Calculated properties

HSE06 run on interstitial Cl near the interface of amorphous HfO2 on amorphous In3GaZn2O8, 0.3 Å into the amorphous In3GaZn2O8 from interface 2, bonded to 1 O + 1 Zn at charge +1, bonded to 2 Hf + 1 Zn at charge -1 (remark: one site in one model; shallow levels aren't counted; includes a wider rearrangement of the stack; the defect moves or rebonds away from this site) finished: most stable defect charge state with the Fermi energy at the amorphous In₃GaZn₂O₈ valence-band edge = 1 e, stable defect charge for the Fermi level at the bottom of the conduction band of amorphous In₃GaZn₂O₈ = -1 e